Calculated properties

## cyclo[C(C(C)(CH3))CHCHC(CH)CHCH]* → cyclo[C(C(C)(CH3))CHCHC(C)CHCH]* + H* on Ru(10-11)
harmonic transition-state theory on r2SCAN+rVV10//rev-vdW-DF2 results
remark: the same calculation in rev-vdW-DF2 missed its lab check on barriers
log10 of the forward rate constant in s⁻¹ (200 °C): 8.7
log10 of the forward rate constant in s⁻¹ (300 °C): 9.6
log10 of the forward rate constant in s⁻¹ (400 °C): 10.2
log10 of the backward rate constant in s⁻¹ (300 °C, per site at unit coverages): 6.0